Computed values

According to scalar-relativistic r2SCAN, a neutral Sb atom interacting with a neutral Xe atom in vacuum (lowest electronic state found, positive if the Xe end is positive) has a dipole moment at a separation of 2.4 Å of 3.46 D, a dipole moment at a separation of 2.6 Å of 3.15 D, a dipole moment at a separation of 2.8 Å of 1.90 D, a dipole moment at a separation of 3 Å of 1.48 D, a dipole moment at a separation of 3.25 Å of 1.02 D and a dipole moment at a separation of 3.5 Å of 0.66 D. According to rev-vdW-DF2, gaseous Zn(tmeda)(C3H9SSi)2 (C3H9SSi has SMILES C[Si](C)(C)[S-]) (from the crystal with space group C2/c, 6 formula units per primitive cell, an ordered model of a disordered crystal) has a molecular dipole moment of 6.02 D, a mean bond length ⟨d(Zn–S)⟩ of 2.245 Å and a mean bond length ⟨d(Zn–N)⟩ of 2.246 Å. At the PBE0-D3(BJ) level, gaseous ZrF3 shows a dipole moment μ of 0.00 D, a highest occupied molecular orbital eigenvalue, ε_HOMO of -5.88 eV, a calculated HOMO-LUMO separation of 3.57 eV, a ZPE of 14.1 kJ mol⁻¹, a S°(298 K) of 312 J/(mol K) and a harmonic frequency of the strongest IR band of 671 1/cm. At the scalar-relativistic r2SCAN level, an isolated pair of neutral Si and As atoms (lowest electronic state found, positive if the As end is positive) shows a dipole moment at a separation of 1.1 Å of 0.00 D, a dipole moment at a separation of 1.2 Å of -0.20 D, a dipole moment at a separation of 1.3 Å of -0.39 D, a dipole moment at a separation of 1.4 Å of -0.55 D, a dipole moment at a separation of 1.5 Å of -0.69 D and a dipole moment at a separation of 1.6 Å of -0.79 D. At the scalar-relativistic r2SCAN level, a neutral Ga atom interacting with a neutral Rb atom in vacuum (lowest electronic state found, positive if the Rb end is positive) shows a dipole moment at a separation of 1.2 Å of 6.25 D, a dipole moment at a separation of 1.3 Å of 6.54 D, a dipole moment at a separation of 1.4 Å of 6.76 D, a dipole moment at a separation of 1.5 Å of 6.93 D, a dipole moment at a separation of 1.6 Å of 7.04 D and a dipole moment at a separation of 1.8 Å of 7.15 D. At the ωB97M-V without VV10//ωB97X-D3(BJ) level, gaseous Ir(thd)(CO)2 (name: dicarbonyl(2,2,6,6-tetramethyl-3,5-heptanedionato)iridium) shows a molecular dipole moment of 4.16 D. According to scalar-relativistic r2SCAN, a neutral Fe atom interacting with a neutral Cd atom in vacuum (lowest electronic state found, positive if the Cd end is positive) has a dipole moment at a separation of 2.2 Å of -0.26 D, a dipole moment at a separation of 2.4 Å of -0.16 D and a dipole moment at a separation of 2.6 Å of 0.50 D. At the ωB97X-V level, gaseous MoO(NHSi(NH2)3)F3 shows a molecular dipole moment of 6.78 D. According to PBE0-D3(BJ), gaseous In(OH)3 has a dipole moment μ of 0.00 D, a highest occupied molecular orbital eigenvalue, ε_HOMO of -8.75 eV, a calculated HOMO-LUMO separation of 6.69 eV, a ZPE of 103.3 kJ mol⁻¹, a S°(298 K) of 336 J/(mol K) and a harmonic frequency of the strongest IR band of 276 1/cm. According to scalar-relativistic r2SCAN, a neutral He atom interacting with a neutral Br atom in vacuum (lowest electronic state found, positive if the Br end is positive) has a dipole moment at a separation of 2.2 Å of -0.34 D, a dipole moment at a separation of 2.4 Å of -0.22 D, a dipole moment at a separation of 2.6 Å of -0.14 D and a dipole moment at a separation of 2.8 Å of -0.09 D. At the ωB97X-D3(BJ) level, gaseous RuH(OOSi(OSiH3)3)(C2H5)Cp(CO) (remark: a species has a lower, rearranged form) shows a molecular dipole moment of 5.85 D. According to scalar-relativistic r2SCAN, a neutral Al atom interacting with a neutral Ca atom in vacuum (lowest electronic state found, positive if the Ca end is positive) has a dipole moment at a separation of 0.45 Å of 1.84 D, a dipole moment at a separation of 0.5 Å of 2.04 D, a dipole moment at a separation of 0.6 Å of 2.67 D, a dipole moment at a separation of 0.7 Å of 3.06 D, a dipole moment at a separation of 0.8 Å of 2.94 D and a dipole moment at a separation of 0.9 Å of 4.36 D.